Simulation summary

RbKWO4 (space group P3m1) was studied in r2SCAN, of the electrons alone, at long wavelengths, where its n equals 1.587 and its birefringence δ equals 0.021.
LiBH4 (space group P63mc) was studied in r2SCAN, of the electrons alone, at long wavelengths, where its n equals 1.618 and its birefringence δ equals 0.009.
Within r2SCAN, of the electrons alone, at long wavelengths, InHI2 (space group Immm) is found to have a n of 2.289 and a birefringence δ of 0.265.
Ba2BiNbO6 (space group R-3) was studied in r2SCAN, of the electrons alone, at long wavelengths, where its n equals 2.340 and its birefringence δ equals 0.019.
Within r2SCAN, of the electrons alone, at long wavelengths, Na3VO4 (space group Pmn21) is found to have a n of 1.597 and a birefringence δ of 0.020.
Ra2SrHf3O9 (space group Fmmm) was studied in r2SCAN, of the electrons alone, at long wavelengths, where its n equals 2.074 and its birefringence δ equals 0.006.
KHgScTe3 (space group Cmcm) was studied in r2SCAN, of the electrons alone, at long wavelengths, where its n equals 2.865 and its birefringence δ equals 0.831.
MoO2F2 (space group R3) was studied in r2SCAN, of the electrons alone, where its n equals 1.668 and its birefringence δ equals 0.036.